We ran DD-RSH-CAM on C14H14Br2N2OZn (P-1, No. 2) and found that its theoretical minimum direct band gap is 4.420 eV.

When KH2PO3Se (Cm, No. 8) is calculated with HSE06@PBE, the theoretical minimum direct band gap is 5.201 eV.

When Cs3H2F (Immm, No. 71) is calculated with PBE0, the theoretical minimum direct band gap is 4.574 eV and the median photon energy of the optical transitions is 12.72 eV.

When Ba2MgAs2 (Cmc21) is calculated with r2SCAN0, the theoretical minimum direct band gap is 2.370 eV.

We ran HSE06+D3 on C6H3I3 (P212121, No. 19) (pressurized to 6 GPa) and found that its theoretical minimum direct band gap is 3.492 eV.

When SnSi5 (P2/c) (on the lattice of GeSi5) is calculated with optB88-vdW, the theoretical minimum direct band gap is 0.341 eV.

When Ga4AlInN6 (Cmmm) (+1.6% uniaxial strain along [001]) is calculated with HISS, the theoretical minimum direct band gap is 3.533 eV, the energy difference ΔE with respect to the unstrained lattice is 1.925 meV per atom and the uniaxial tensile stress (negative in compression) is 3.921 GPa.

We ran DFT (LDA) on SiC2N4 (Pn-3m, No. 224) and found that its theoretical minimum direct band gap is 4.238 eV.

We ran DFT-HSE06 on CaBNO5 (P3121, No. 152) and found that its theoretical minimum direct band gap is 5.252 eV.

When Rb2K2AgAuP2 (Pm, No. 6) ((010)-plane biaxial strain: -1.5%) is calculated with WC, the theoretical minimum direct band gap is 0.998 eV.

When selenious anhydride (Pmc21, No. 26) ((100)-plane biaxial strain: +0.75%) is calculated with PBE0, the theoretical minimum direct band gap is 6.256 eV and the median photon energy of the optical transitions is 9.585 eV.

We ran DD-PBE0+SOC on C2H6IP (Pbca, No. 61) and found that its theoretical minimum direct band gap is 5.269 eV.

When Ba3SnO4 (Pmm2, No. 25) is calculated with revM06, the theoretical minimum direct band gap is 3.338 eV.

When TiSn2S4Se2 (C2/m, No. 12) is calculated with DFT-HSE06, the theoretical minimum direct band gap is 1.308 eV.

When Sr2W3O8 (C2/m, No. 12) ((010)-plane biaxial strain: -3.6%) is calculated with DFT-HSE06 (remark: doubtful), the theoretical minimum direct band gap is 0.295 eV.

We ran GW (G0W0 from HSE06) on Ba3ZnSe4 (R-3c, No. 167) and found that its theoretical minimum direct band gap is 3.169 eV and its median photon energy of the optical transitions is 6.965 eV.

When La2CI2 (P-3m1, No. 164) is calculated with DFT (LDA), the theoretical minimum direct band gap is 0.264 eV.

We ran ωB97X on C4H7BrINTe2 (Cc) and found that its theoretical minimum direct band gap is 7.315 eV.

When Hf2PtTe6 (R-3, No. 148) is calculated with TASK, the theoretical minimum direct band gap is 0.737 eV.

When CsRbPdC2 (P3m1) is calculated with DFT-HSE06, the theoretical minimum direct band gap is 2.561 eV.

When SrS (Pm-3m) is calculated with rSCAN, the theoretical minimum direct band gap is 2.373 eV. As measured, SrS (NaCl structure, Fm-3m) has a smallest direct gap of 4.83 eV (2 K, at X).

We ran HSE06@PBE on ordered Hf0.75Zr0.25O2 (I-42m, No. 121) and found that its theoretical minimum direct band gap is 6.471 eV.

We ran B3LYP on Rb2CaPbBr6 (Fm-3m, No. 225) (at the lattice parameters of Cs2CaPbBr6) and found that its theoretical minimum direct band gap is 4.983 eV.

When B2Br3I3 (Pm) is calculated with DD-RSH-CAM, the theoretical minimum direct band gap is 5.942 eV.

When C2H8CdN2O4Te2 (P21/c, No. 14) (pressurized to 8 GPa) is calculated with B3PW91, the theoretical minimum direct band gap is 3.382 eV.

When TaRuFeAl (F-43m) is calculated with N12, the theoretical minimum direct band gap is 0.279 eV.

We ran r2SCAN+rVV10 on C2H4Sb4 (Cc) and found that its theoretical minimum direct band gap is 1.475 eV.

When Rb2AgCuTe2 (P-6m2) (on the lattice of K2AgCuTe2) is calculated with DFT-HSE06, the theoretical minimum direct band gap is 1.451 eV and the direction-averaged hole mass m_h (harmonic mean) is 0.231 m_e.

We ran DD-r2SCANH on C8H16N2O8S2 (P-1, No. 2) (pressurized to 6 GPa) and found that its theoretical minimum direct band gap is 6.015 eV.

When Ca2LaGaCu2Se6 (Pm, No. 6) is calculated with DFT-r2SCAN, the theoretical minimum direct band gap is 0.205 eV.

We ran DFT-PBEsol on TlInO2 (Ima2, No. 46) and found that its theoretical minimum direct band gap is 1.699 eV.

When ScSeCl (Pmmn, No. 59) is calculated with r2SCAN50, the theoretical minimum direct band gap is 5.095 eV and the median photon energy of the optical transitions is 9.165 eV.